DFT results

H$_2$O on clean Ag(111), molecular adsorption, coverage 0.87 nm⁻²
functional: r²SCAN+rVV10
E$_{def}$(surface): 0.01 eV
E(adsorbate in adsorbed geometry) − E(relaxed free adsorbate): 0.00 eV
adsorbate-slab interaction energy, excluding deformation energies: -0.36 eV
nonlocal dispersion component of E$_{ads}$: -0.12 eV
ZPE change on adsorption: 0.05 eV
largest harmonic wavenumber of the adsorbed species: 3828 cm^-1

SiH3(NiPr2) adsorbed on β-Si3N4(0001) with 6.0 F and 6.0 NH per nm², coverage 0.67 per nm², intact
functional: r²SCAN+rVV10
E$_{def}$(surface): 0.01 eV
E(adsorbate in adsorbed geometry) − E(relaxed free adsorbate): 0.02 eV
adsorbate-slab interaction energy, excluding deformation energies: -0.60 eV
nonlocal dispersion component of E$_{ads}$: -0.39 eV

Hf(NMe2)4 adsorbed on bare TiN(111), ending in Ti, coverage 0.68 per nm², intact
functional: r²SCAN+rVV10
remark: the slab's magnetism is unchecked; the slab's magnetism is probably much exaggerated; at best metastable, as a reacted form is lower in r2SCAN+rVV10
E$_{def}$(surface): 0.13 eV
E(adsorbate in adsorbed geometry) − E(relaxed free adsorbate): 1.57 eV
adsorbate-slab interaction energy, excluding deformation energies: -5.05 eV
nonlocal dispersion component of E$_{ads}$: -1.18 eV

EtI adsorbed on dried amorphous SiO2, with strained, exposed Si and 1.4 free OH per nm², molecular adsorption, coverage 0.69 nm⁻²
functional: r²SCAN+rVV10
remark: one small patch, and a learned potential made the glass; the surface is metastable, as it has a lower form
E$_{def}$(surface): 0.04 eV
E(adsorbate in adsorbed geometry) − E(relaxed free adsorbate): 0.00 eV
adsorbate-slab interaction energy, excluding deformation energies: -0.68 eV
nonlocal dispersion component of E$_{ads}$: -0.33 eV

1,3-dimethylimidazol-2-ylidene adsorbed on amorphous Si2N2O with 1.7 NH2, 3.4 OH and 3.4 NH per nm², molecular adsorption, coverage 0.85 nm⁻²
functional: r²SCAN+rVV10
remark: one small patch, and a learned potential made the glass; the surface is metastable, as it has a lower form
E$_{def}$(surface): 0.36 eV
E(adsorbate in adsorbed geometry) − E(relaxed free adsorbate): 0.02 eV
adsorbate-slab interaction energy, excluding deformation energies: -1.45 eV
nonlocal dispersion component of E$_{ads}$: -0.33 eV

atomic O adsorbed on chlorinated α-Al2O3(0001), with 5.1 terminal Cl and 5.1 bridging OH per nm², coverage 0.73 per nm²
functional: r²SCAN+rVV10
remark: at best metastable, as a reacted form is lower in r2SCAN+rVV10; a bond of the surface opens
E$_{def}$(surface): 4.01 eV
adsorbate-slab interaction energy, excluding deformation energies: -5.72 eV
nonlocal dispersion component of E$_{ads}$: -0.11 eV
ZPE change on adsorption: 0.10 eV
largest harmonic wavenumber of the adsorbed species: 823 cm^-1

AlCl₃ on GaN(0001) carrying Cl at a 3:4 ratio to the top Ga atoms, non-dissociative adsorption, θ = 0.95 nm⁻²
functional: r²SCAN+rVV10
remark: the slab has an unscreened polarization field
E$_{def}$(surface): 0.06 eV
E(adsorbate in adsorbed geometry) − E(relaxed free adsorbate): 0.19 eV
adsorbate-slab interaction energy, excluding deformation energies: -0.83 eV
nonlocal dispersion component of E$_{ads}$: -0.30 eV
ZPE change on adsorption: 0.02 eV
largest harmonic wavenumber of the adsorbed species: 590 cm^-1

pyrrole adsorbed on hydroxylated monoclinic ZrO2(-111), with 4.5 bridging OH per nm², molecular adsorption, coverage 0.75 nm⁻²
functional: r²SCAN+rVV10
E$_{def}$(surface): 0.12 eV
E(adsorbate in adsorbed geometry) − E(relaxed free adsorbate): 0.04 eV
adsorbate-slab interaction energy, excluding deformation energies: -1.16 eV
nonlocal dispersion component of E$_{ads}$: -0.36 eV

EtOH adsorbed on Si(100)-(2×1), with one Cl on each dimer atom, coverage 0.85 per nm², intact
functional: r²SCAN+rVV10
E$_{def}$(surface): 0.00 eV
E(adsorbate in adsorbed geometry) − E(relaxed free adsorbate): 0.00 eV
adsorbate-slab interaction energy, excluding deformation energies: -0.25 eV
nonlocal dispersion component of E$_{ads}$: -0.15 eV

atomic F adsorbed on bare monoclinic HfO$_2$(001), adsorbate density 0.95 nm^-2
functional: r²SCAN+rVV10
remark: the surface is metastable, as it has a lower form; a bond of the surface opens
E$_{def}$(surface): 2.23 eV
adsorbate-slab interaction energy, excluding deformation energies: -6.10 eV
nonlocal dispersion component of E$_{ads}$: -0.11 eV
ZPE change on adsorption: 0.06 eV
largest harmonic wavenumber of the adsorbed species: 489 cm^-1

MoO$_2$Cl$_2$/monolayer MoS$_2$, freestanding, molecular adsorption, coverage 0.72 nm⁻²
functional: r²SCAN+rVV10
E$_{def}$(surface): 0.00 eV
E(adsorbate in adsorbed geometry) − E(relaxed free adsorbate): 0.00 eV
adsorbate-slab interaction energy, excluding deformation energies: -0.41 eV
nonlocal dispersion component of E$_{ads}$: -0.30 eV
ZPE change on adsorption: 0.01 eV
largest harmonic wavenumber of the adsorbed species: 1031 cm^-1

N$_2$O on H-covered Ru(0001) (θ_H = 1 ML, fcc hollows), molecular adsorption, coverage 0.99 nm⁻²
functional: r²SCAN+rVV10
E$_{def}$(surface): 0.00 eV
E(adsorbate in adsorbed geometry) − E(relaxed free adsorbate): 0.00 eV
adsorbate-slab interaction energy, excluding deformation energies: -0.21 eV
nonlocal dispersion component of E$_{ads}$: -0.15 eV
ZPE change on adsorption: 0.01 eV
largest harmonic wavenumber of the adsorbed species: 2332 cm^-1